[N12] SiGe3S4Se4 (P1, no. 1) (remark: doubtful: it includes the strain energy of another functional's geometry): mixing energy relative to SiSSe and GeSSe in the P21/c structure = -0.129 meV atom⁻¹
[DFT-LDA] SiGeS2Se2 (P21) (remark: doubtful: it includes the strain energy of another functional's geometry): mixing energy relative to SiSSe and GeSSe in the P21/c structure = -1.721 meV atom⁻¹
[r2SCAN+D3(BJ)] Si3GeS4Se4 (P1, no. 1): mixing energy relative to SiSSe and GeSSe in the P21/c structure = 0.457 meV atom⁻¹